First-principles data

When the etch step *W + *NH2 + HF(g) → *W-F + NH3(g) (HF turning NH2 into NH3; once the site has reacted with 2 HF) on bare tetragonal W2N(001), of the β-Mo2N type (1.46 nm² cell) is calculated with r2SCAN+rVV10 (remark: the surface is metastable, as it has a lower form), the length of the new W-F bond in the product is 1.92 Å.